* Cu2HgSiSe4 in I-42m: PET-OMAD-S (machine-learned potential) volume 22.0 Å³/atom
* AuGaTe2 in I-42d, [110] axis strained by +3.6%, remaining dimensions unchanged: MACE-MPA-0 (machine-learned potential) lowest optical phonon at the zone centre (negative if imaginary) 23.76 cm⁻¹
* CdZn2In2O6 in R3m, +3% equibiaxial strain in (11-20), other strain components zero: GGA-PBEsol mean in-plane stress, positive in tension 7.758 GPa
* boron nitride in P-6m2, -4.5% strain applied along the [1-100] axis: rVV10 lowest optical phonon at the zone centre (negative if imaginary) 37.75 cm⁻¹